DFT results

AlCl₃/amorphous Al₂O₃ adsorption system with a bare substrate, intact molecule, surface coverage 0.90 nm^-2
functional: r2SCAN+rVV10
remark: not checked against measurements; partly dissociated, with a bond stretched by over 18%; one small patch, and a learned potential made the glass; counts from the monomer, though the vapour can be largely dimers; a bond of the surface opens
E_ad (negative values indicate attraction to the surface): -3.54 eV

cyclo[C(CCH2)CHCHCHCH] adsorbed on Al/Ir-terminated IrAl(110)
functional: RPBE//rev-vdW-DF2
remark: the same calculation in rev-vdW-DF2 missed its lab check
adsorption energy, with more negative values meaning stronger binding: -1.29 eV
reaction energy of formation from gaseous CH₄ and gaseous H₂: 9.55 eV

imidazole adsorbed on Si(100)-(2×1), with one OH and one H on each dimer, and every OH on the same side of the row, intact molecule, surface coverage 0.85 nm^-2
functional: HSE06-D3//r2SCAN+rVV10
remark: not checked against measurements
E_ad (negative values indicate attraction to the surface): -0.82 eV

MgCp2 adsorbed on amorphous SiO2 with 4.1 Si-CH3 per nm², intact molecule, surface coverage 0.69 nm^-2
functional: rev-vdW-DF2//r2SCAN+rVV10
remark: not checked against measurements; one small patch, and a learned potential made the glass
E_ad (negative values indicate attraction to the surface): -0.45 eV